According to DFT (r2SCAN), a neutral N interstitial in TaNb6In (Pm-3) (32-atom cell, from the pure elements) has an energy of formation of -1.40 eV.

At the DFT (r2SCAN) level, a slab cut parallel to the (110) plane of PdNi4 (parent-cubic {210} orientation, with a thickness of about 8 Å) shows a calculated VBM–CBM gap of 0.00 eV.

According to HISS, the (100) face of FeCoPtNi (#119) (film thickness 7.3 Å) has a highest spin magnetic moment among all atomic sites of 3.512 Bohr magnetons.

According to DFT (PBEsol), Pd_Co in CoPt6In (#47) (on 1 of 4 sublattice sites) has an a of 3.924 angstrom, a b lattice parameter of 3.925 angstrom, a c lattice constant of 7.854 angstrom, an average bond length at the dopant site (12 nearest neighbors) of 2.766 angstrom and a change in average atomic volume of 0.649 %.

At the DFT-LDA level, the (11-20) face of Cu3Sn (#194) (film thickness 13.7 Å) shows a workfunction of 4.59 eV.

At the DFT (PBEsol) level, Nb2VSi2 (#127) shows a bulk modulus of 205 GPa.

At the DFT (PBEsol) level, the (11-20) face of ordered Ba0.5Sr0.5O (#187) (film thickness 9.1 Å) shows an E_surf of 0.86 J/m2.

At the DFT (PBEsol) level, CaMgC3 (#31) shows a formation enthalpy of 0.04 eV atom⁻¹.